Crystal; Case; Functional; Remark; Result
subsurface interstitial C in the TiN(100) slab; 1.4 C atoms/nm², most stable site up to 2.15 Å deep; BEEF-vdW on rescaled rev-vdW-DF2 geometries; "the same calculation in rev-vdW-DF2 missed its lab check on pure metals; a host atom moved far off its site"; absorption energy (C referenced to gas-phase CH4 − 2 H2, negative = exothermic) 2.65 eV
subsurface N interstitial at the Ru(10-15) stepped surface; 1.0 N atoms/nm², most stable site 2.15 to 4.3 Å deep; BEEF-vdW on rescaled rev-vdW-DF2 geometries; the same calculation in rev-vdW-DF2 missed its lab check on pure metals; "N absorption energy E_abs referenced to gas-phase NH3 − 3/2 H2 (negative values are exothermic) 2.70 eV; ΔE vs. N(ads) 3.00 eV"